Computed values

| formula | symmetry | case | method | remark | result | measured |
|---|---|---|---|---|---|---|
| KTl | - | (11$\bar{2}$0)-oriented film, film thickness ~11 Å | GGA-PBEsol | - | calculated band gap 0.0 eV | - |
| Ti$_2$GaC (11$\bar{2}$0) | #166 | 9.1 Å thick film | GGA-PBEsol | - | average DOS within approximately ±0.2 eV of the Fermi level 0.706 states/eV per atom | - |
| Mn$_2$FePt$_2$Ni$_7$ | #65 | - | HSE | - | average DOS within approximately ±0.4 eV of the Fermi level 0.256 states/eV per atom; spin polarisation in the vicinity of the Fermi level -11.81 %; highest spin moment of any atom 4.032 Bohr magnetons | - |
| LaCoIrGe$_2$ | #119 | neutral lanthanum antisite on the iridium site ($\mathrm{La_{Ir}}$), pure-element reservoirs, 25-atom supercell | r²SCAN | - | defect formation energy 3.5 eV | - |
| Cs2Ge3Te5 | C2/m | (010) surface, 8.7 Å film | r²SCAN | - | ⟨d$_{NN}$⟩ 2.898 Å; vertical distance between the film's topmost and bottommost nuclei 7.474 Å; minimum nearest-neighbour distance 2.552 Å | - |
| Zr3TaC2N2 | R-3m | (11-20) surface, 8.0 Å film | HSE | doubtful: it includes the strain energy of another functional's geometry | surface energy 3.2 J/m² | - |
| Zn$_2$InAl$_3$O$_8$ | #166 | neutral oxygen vacancy ($\mathrm{V_{O}}$) (next to 3 Al and 1 Zn), pure-element reservoirs, 28-atom supercell | r²SCAN+D4 | - | defect formation energy 6.6 eV | - |
| Fe2CrCSn | P4/mmm | neutral Cr-on-Sn antisite, 30-atom cell | GGA-PBEsol | doubtful | average DOS within approximately ±0.4 eV of the Fermi level 0.889 states/eV per atom; spin polarisation in the vicinity of the Fermi level -16.11 %; net spin magnetization integrated over the cell 12.05 Bohr magnetons; highest spin moment of any atom 1.845 Bohr magnetons | - |
| MnFe$_2$Co$_8$Ni (010) | #35 | 5.2 Å thick film | HSE12 | - | magnetic moment per atom 2.2 μB per atom | - |
| Ag3AuHg2O8 | P-1 | - | optB88-vdW | doubtful: it includes the strain energy of another functional's geometry | enthalpy of mixing ΔH$_{mix}$ from the I41/a end members Ag$_2$HgO$_4$ and Au$_2$HgO$_4$ -3.048 meV/atom | - |
| BiSF | #156 | two-dimensional (2D) nanosheet, 3-layer-thick film | DFT-LDA | doubtful | EA 7.0 eV | - |
| YSc$_2$N (11$\bar{2}$0) | #166 | 6.5 Å thick film | GGA-PBEsol | - | vacuum work function 3.1 eV | - |
| IrO2 | P42/mnm | (100) surface, 11.2 Å film | GGA-PBEsol | - | vacuum work function 6.2 eV | - |
| Hf$_2$N$_2$O | #11 | selenium substituting for nitrogen ($\mathrm{Se_{N}}$) (4-fold site), on 1 of 16 sublattice sites | GGA-PBEsol | doubtful: two programs disagree under PBEsol | ΔE$_{sub}$ 2.2 eV | - |
| orthorhombic SiAs$_2$ | #55 | indium substituting for silicon ($\mathrm{In_{Si}}$) (site 1 of 2), on 1 of 16 sublattice sites | r²SCAN+D4 | doubtful: it includes the strain energy of another functional's geometry | ΔE$_{sub}$ 0.9 eV | - |
| HfMoN$_2$ | #187 | - | GGA-PBEsol | - | average DOS within approximately ±0.4 eV of the Fermi level 0.427 states/eV per atom | - |
| K$_2$CuCoH$_6$ | #164 | - | GGA-PBEsol | - | B$_0$ 30 GPa | - |
| FrK$_2$As (110) | #225 | 11.7 Å thick film | r²SCAN | - | valence band maximum below the vacuum level 2.2 eV | - |
| Ba2PtNi | R3m | neutral H interstitial, 28-atom cell, from the pure elements | DFT-LDA | doubtful: it includes the strain energy of another functional's geometry | defect formation energy -0.6 eV | - |
| Y$_2$C (001) | #227 | 10.2 Å thick film | r²SCAN | - | surface energy 0.9 J/m² | - |
| HfTe$_5$ | #63 | sodium substituting for hafnium ($\mathrm{Na_{Hf}}$), on 1 of 6 sublattice sites | PET-OMAD-S (machine-learned potential) | doubtful: it includes the strain energy of another functional's geometry | ΔE$_{sub}$ 2.8 eV | - |
| SnO$_2$ (001) | #227 | 9.0 Å thick film | DFT-LDA | - | valence band maximum below the vacuum level 6.7 eV | SnO2 (P42/mnm): ionisation energy 7.9 eV |
| Hf$_2$ZrS$_4$Se$_2$ | #8 | two-dimensional (2D) nanosheet, layer number N = 1 | PET-OMat-S+D3(BJ) (machine-learned potential) | - | E$_{form}$ -1.5 eV/atom | - |
| Sc3Co7Ga2 | C2/m | Fe substituting for Co (6-fold site), 1 in 21 | GGA-PBEsol | - | lattice parameter along the a axis 8.511 Å; lattice parameter b 4.914 Å; cell length c 8.079 Å; average distance from the dopant site to its 6 nearest neighbors 2.332 Å; ΔV$_{atom}$/V$_{atom}$ 0.102 % | - |